Calculated properties

PBEsol gives Si: silicon with 1 C and 2 In added, and 2 Si removed, structure e3ed51 a relative energy (starting structure = 0) of -0.90 eV.